According to TASK, vacant N site near the boundary between non-crystalline Al2O3 and non-crystalline Si3N4 (d = 4.1 Å from interface 2 into a-Si3N4, local coordination 2 × Si) (remark: one site in one model; one charge is only metastable; the glass itself may hold the carrier; its rebonding leaves an atom further out short of a bond; the same calculation in HSE06 missed its lab check) has a transition level above valence band of amorphous Si3N4 (+2/+1) of -0.45 eV.
According to r2SCAN, phosphorus on the silicon site near the SiO2/Si3N4 interface (0.9 Å deep in the a-SiO2 layer measured from interface 2, bonded to 1 N and 3 O) (remark: one site in one model; a metastable level in HSE06; the same calculation in HSE06 missed its lab check) has a transition level above valence band of amorphous Si3N4 (+1/0) of 1.83 eV and a transition level above valence band of amorphous Si3N4 (0/-1) of 1.68 eV.